Computed values

| Compound | Space group | Case | Functional | Result |
|---|---|---|---|---|
| MoV2C2 | R-3m | - | HSE06 | lowest optical phonon at the zone centre (negative if imaginary) 167.2 cm⁻¹ |
| Au2Mg3 | R-3m | - | r2SCAN | lowest optical phonon at the zone centre (negative if imaginary) 39.64 cm⁻¹ |
| monoclinic zirconium molybdate | C2/c | under uniaxial strain of +2% in the [100] direction | r2SCAN | lowest optical phonon at the zone centre (negative if imaginary) 64.08 cm⁻¹; mean electronic relative permittivity 4.596; long-wavelength refractive index (mean over directions) 2.144 |
| La4CuIn | P4/mmm | - | PBEsol | lowest optical phonon at the zone centre (negative if imaginary) 30.88 cm⁻¹ |
| Ta2Al3In | Fmmm | - | PET-MAD-S 1.6 (machine-learned potential) | lowest optical phonon at the zone centre (negative if imaginary) -82.17 cm⁻¹ |
| CuGa3As2Te2 | P-4m2 | - | r2SCAN | lowest optical phonon at the zone centre (negative if imaginary) 50.36 cm⁻¹ |
| SnSi4Ge2C | Pm | +2% biaxial strain in the (001) plane | PET-OMAD-S (machine-learned potential) | lowest optical phonon at the zone centre (negative if imaginary) 64.34 cm⁻¹ |
| Na2AcLuS4 | P2/m | constrained to the Na2AcLuSe4 lattice | PBEsol | lowest optical phonon at the zone centre (negative if imaginary) 31.55 cm⁻¹ |
| TaHfMo2P4 | Pmm2 | - | PET-OMAD-S (machine-learned potential) | lowest optical phonon at the zone centre (negative if imaginary) 104.1 cm⁻¹ |
| Na2HgSiS3Se | Cm | constrained to the Ag2HgSiS3Se lattice | r2SCAN | lowest optical phonon at the zone centre (negative if imaginary) 16.26 cm⁻¹ |
| Zn5STe4 | R3m | - | HSE06 | lowest optical phonon at the zone centre (negative if imaginary) 32.01 cm⁻¹ |
| WHf2S2Se4 | C2 | - | rVV10 | lowest optical phonon at the zone centre (negative if imaginary) 60.76 cm⁻¹ |
| SrGa2O4 (strontium gallate) | P21/m | - | PBEsol | lowest optical phonon at the zone centre (negative if imaginary) 95.39 cm⁻¹; mean electronic relative permittivity 3.929; long-wavelength refractive index (mean over directions) 1.982 |
| magnetite (iron(II,III) oxide) | Fd-3m | under uniaxial strain of -1.5% in the [001] direction | r2SCAN | lowest optical phonon at the zone centre (negative if imaginary) 131.9 cm⁻¹ |
| GdSnC | P4/nmm | - | r2SCAN | lowest optical phonon at the zone centre (negative if imaginary) 45.60 cm⁻¹ |
| CaRuAs | P-6m2 | - | PBEsol | lowest optical phonon at the zone centre (negative if imaginary) 124.1 cm⁻¹ |